Task: estimate the LC-ωPBE-D3(BJ)/SMD//B3LYP-D4 with no outer waters and a literature proton hydration energy result for the loss of H⁺ and H2O from the neutral complex [Pb(OH)2(H2O)2] to form [Pb(OH)3]⁻ in water (remark: the same calculation in ωB97M-V/SMD missed its lab check; the method's mean absolute error on like measurements is 4.1 log units).
Answer: acid ionization constant (pK_a) at 25 °C 13.5

Task: estimate the r2SCAN+rVV10 result for the reaction [C4H7O]* + Hf(MeCp)2Me(OMe) → Me* + [C4H7O]Hf(MeCp)2(OMe)* (Hf(MeCp)2Me(OMe) = methoxo(methyl)bis(methylcyclopentadienyl)hafnium) at a full inhibitor layer of butanal (bound by butanal → C4H7O* + ½ H2; 4.0 per nm²), less one molecule per cell, on bare W(110) surface (cell footprint 1.48 nm²) (remark: not checked against measurements).
Answer: ΔEr for forming the adsorbed products from the non-interacting reactants -1.13 eV